compound & system & theory & remark & result \\
\hline
gas-phase reaction of Rh(hfac)(CO) with CH4 to give RhH(hfac)(CH3)(CO) & hfac: hexafluoroacetylacetonate & ωB97X-D3(BJ) & a species has a lower, rearranged form & carbon–hydrogen distance across the broken bond in the product 2.40 angstrom; Mayer bond order (MBO) of the cleaved C–H bond in the product 0.05; r_Rh–C (new bond, product geometry) 2.03 angstrom; MBO of the newly formed Rh–C bond in the product 1.04; r_Rh–H (new bond, product geometry) 1.50 angstrom; MBO of the newly formed Rh–H bond in the product 0.96 \\
reactant complex (RC) for the abstraction SiCl(CH3)3(g) + O(g) → SiCl(CH2)(CH3)2(g) + OH(g) & 2S+1 = 3 & ωB97X-D3(BJ) & - & length of the C–H bond that is cleaved in the reaction 1.10 angstrom; Mayer bond order (MBO) of the C–H bond cleaved during the reaction 0.92; d(O–H) for the bond formed by the reaction 2.91 angstrom; MBO of the O–H bond that forms in the reaction 0.00 \\
the reactant complex of the gas-phase abstraction Ta(CH3)3Cl2 + O → Ta(CH2)(CH3)2Cl2 + OH & triplet & ωB97X-D3(BJ) & - & length of the C–H bond that is cleaved in the reaction 1.09 angstrom; Mayer bond order (MBO) of the C–H bond cleaved during the reaction 0.96; d(O–H) for the bond formed by the reaction 2.96 angstrom; MBO of the O–H bond that forms in the reaction 0.00 \\
the gas-phase oxidative addition Ir(EtCp)(CO) + CH4 → IrH(EtCp)(CH3)(CO) & - & ωB97X-D3(BJ) & - & carbon–hydrogen distance across the broken bond in the product 2.40 angstrom; Mayer bond order (MBO) of the cleaved C–H bond in the product 0.03; r_Ir–C (new bond, product geometry) 2.10 angstrom; MBO of the newly formed Ir–C bond in the product 0.91; r_Ir–H (new bond, product geometry) 1.58 angstrom; MBO of the newly formed Ir–H bond in the product 0.88 \\
abstraction reaction B(CH3)3 + CF3 → B(CH2)(CH3)2 + CHF3 in the gas phase & - & ωB97X-D3(BJ) & - & C–H bond distance (reacting bond, first reactant) 1.11 angstrom; Mayer's bond order for the reacting carbon-hydrogen bond in the first-listed reactant 0.91; q_Hirshfeld(C) at the reaction site in the first reactant -0.22 e \\